When monoclinic Ca1 H2 O7 P2 (space group C2/c) is calculated with DFT-r2SCAN, the upper limit of the phonon spectrum is 2923 1/cm, the highest LO phonon frequency at Γ is 2923 1/cm, the arithmetic mean of the phonon frequencies is 688 1/cm, the Debye temperature from the mean phonon frequency is 1321 K, the largest phonon DOS gap is 1413 1/cm and the energy of zero-point lattice vibrations is 128.0 meV/atom.
When n-type conduction in orthorhombic Ag1 Ga1 La2 S5 (space group Cmc2_1) is calculated with HSE06 with spin–orbit coupling, the maximum S²σ/τ at 300 K is 11 ×10¹⁰ W/(m K² s), the maximum S²σ/τ at 600 K is 18 ×10¹⁰ W/(m K² s) and the maximum S²σ/τ at 900 K is 26 ×10¹⁰ W/(m K² s).
We ran r2SCAN+U+rVV10 on Tl2Ni(H2P2O7)2·2H2O (space group P-1) (at 300 K) and found that its grain-interior phonon thermal conductivity parallel to a at 100 nm grain size is 1.0 W m-1 K-1, its grain-interior phonon thermal conductivity parallel to b at 100 nm grain size is 0.82 W m-1 K-1 and its κL along c in a single 100 nm grain is 0.99 W m-1 K-1.
We ran DFT-r2SCAN on monoclinic Au1 O4 P1 (space group C2/c) (at 600 K) and found that its median MFP of heat-carrying phonons is 28 nm, its median group velocity vg of the heat carriers is 2.6 km s⁻¹ and its τ_median of heat-conducting phonons is 9.8 ps.
When orthorhombic FeGaO3 (space group Pna2_1) is calculated with r2SCAN+U and HSE06, the maximum squared thickness-shear coupling factor is 1.5 %, the maximum effective transverse piezoelectric coefficient e31,f is 0.72 C/m2 and the (e31,f²/ε)_max is 3.5 GPa.
We ran DFT-r2SCAN on triclinic InAsO4·H2O (space group P-1) and found that its vibrational Helmholtz free energy at 50 K is 126 meV/atom, its vibrational Helmholtz free energy at 100 K is 124 meV/atom, its vibrational Helmholtz free energy at 200 K is 116 meV/atom, its vibrational Helmholtz free energy at 298 K is 102 meV/atom, its vibrational Helmholtz free energy at 600 K is 28 meV/atom and its vibrational Helmholtz free energy at 1000 K is -118 meV/atom.
When hexagonal K6 Mn1 Se4 (space group P6_3mc) is calculated with r2SCAN+rVV10 (remark: without LO-TO splitting), the highest phonon wavenumber at q = 0 (without LO–TO splitting) is 207 1/cm.
We ran r2SCAN+U on orthorhombic Mg1 Ni1 O4 Si1 (space group Pnma) (remark: without LO-TO splitting) and found that its highest phonon wavenumber at q = 0 (without LO–TO splitting) is 982 1/cm.